First-principles data

| Crystal | System | Theory | Remark | Result |
|---|---|---|---|---|
| 4H-carborundum | vacancy–oxygen complex (V_C–O_C), on the hexagonal site of C and the quasi-cubic site of C, net spin 1 μB at charge +1 and 0 μB at charge 0 | r2SCAN | such values missed their lab check | PL band width W(0 K) for electron capture by the +1 state 0.40 eV; PL FWHM (0 K, hole capture, initial charge 0) 0.37 eV |
| baddeleyite-type hafnium(IV) oxide | nitrogen–titanium complex (N_i–Ti_Hf), net spin 0 μB at charge +1 and 1 μB at charge 0, in a metastable form at charge 0 | HISS | one charge is never the lowest (negative U); such values missed their lab check | PL band width W(0 K) for electron capture by the +1 state 0.57 eV |